DFT results

Formula  Symmetry  Theory  Highest LO frequency of the IR-active modes [cm^-1]
Sr4BiNTe  I4mm  r2SCAN and r2SCAN+rVV10  375